First-principles data

With r2SCAN+D3(BJ)-ATM, we obtain for Sc₃Te₄ (space group C2/m) (remark: doubtful: it includes the strain energy of another functional's geometry) an enthalpy of formation of -1.47 eV per atom.
With r2SCAN+D3(BJ), we obtain for PtBr₂I₂ (space group C2/m) a unit cell dimension a of 8.309 Å, a unit cell dimension b of 9.108 Å and a c lattice constant of 3.973 Å.
Calculations on a neutral sodium vacancy (V_Na) in Na₂WO₄ (sodium tungstate) (space group Fd3̄m) (28-atom simulation cell, with respect to the elemental phases) with TPSS (remark: doubtful: it includes the strain energy of another functional's geometry) yield an energy of formation of 5.10 eV.
With DFT (LDA), we obtain for YLu₂AlN (space group P4/mmm) a volume per atom of 19.3 Å³/atom.
With BEEF-vdW, we obtain for a neutral Cu interstitial in MnSb4Se7 (space group C2/m) (36-atom cell) (remark: not the ground state; doubtful: the moment doesn't fit the electron count, so bands are partly filled on this k-mesh) a calculated largest energy gap near the Fermi level of 0.256 eV and a calculated gap between the highest occupied and lowest unoccupied levels of 0.000 eV.
Calculations on MgZn4S3Te2 (space group R3m) with DFT-PBEsol yield an elastic constant C33 of 118.1 GPa, an elastic constant C44 of 13.19 GPa, a polycrystalline Poisson's ratio ν (Hill average) of 0.336, a longitudinal sound velocity vl (polycrystalline) of 4.360 km s⁻¹, a speed of sound (shear waves, polycrystal) of 2.168 km s⁻¹ and an elastic Debye temperature θD of 253.6 K.
Calculations on La2BiO2 (space group Fmmm) with DFT-PBEsol yield an electronic density of states near the Fermi level (within about 0.4 eV) of 0.161 states/eV per atom.
Calculations on a freestanding sheet of Zr₃S₅Te (space group P31m) (thickness of 2 layers) with HISS yield a conduction band minimum below the vacuum level of 5.03 eV.
Calculations on the (010) surface plane of Pb₅SnS₆ (space group C2/m) (thickness t = 12.5 Å) with vdW-DF3-opt1 yield a valence band maximum below the vacuum level of 4.41 eV.
With hybrid DFT (HSE06), we obtain for the (100) surface of Ba2Cu2Cd2S5 (space group C2/m) (19.9 Å film) a γ_surf of 0.45 J/m2.
With TM, we obtain for sulfur on the tellurium site (S_Te) in Sr₄BiTe₃ (space group Pm3̄m) (1/12 substitution) an electronic density of states near the Fermi level (within about 0.4 eV) of 0.515 states/eV per atom.
With PET-OMat-S (machine-learned potential), we obtain for Ag₂SiS₃ (space group Cmc2₁) a modulus of rigidity (Hill average) of 15.56 GPa, an isotropic Young's modulus in the Voigt–Reuss–Hill (VRH) scheme of 42.47 GPa, a polycrystalline Poisson's ratio ν (Hill average) of 0.365, a longitudinal sound velocity vl (polycrystalline) of 4.123 km s⁻¹, a speed of sound (shear waves, polycrystal) of 1.899 km s⁻¹ and an elastic Debye temperature θD of 228.0 K.
Calculations on VSn₃S₃Se₅ (space group Pm) with rVV10 yield a volume per atom of 25.0 Å³/atom.
Calculations on yttrium on the indium site (Y_In) in In₆GaN₇ (space group R3̄) (1/12 substitution) with DFT (r2SCAN) yield a unit cell dimension a of 8.635 Å, a c lattice constant of 8.008 Å, an average nearest-neighbor distance at the 6-coordinate dopant site of 2.377 Å and a relative change in volume per atom of 1.318 %.
With DFT (r2SCAN), we obtain for VCrFeSi (space group F4̄3m) (remark: doubtful) an enthalpy of formation of -0.28 eV per atom.
Calculations on LaRh₂CoGa₄ (space group R3̄m) with WC yield an electronic density of states near the Fermi level (within about 0.2 eV) of 0.424 states/eV per atom.